Calculations on Cu2CdSnSSe3 in Cm with DFT-r2SCAN yield a mean nearest-neighbour (NN) distance of copper for a coordination number of 4 of 2.396 Å.

Calculations on Sr2ZnCuO4 in Amm2 with DFT-r2SCAN yield a mean nearest-neighbour (NN) distance of copper for a coordination number of 4 of 1.969 Å.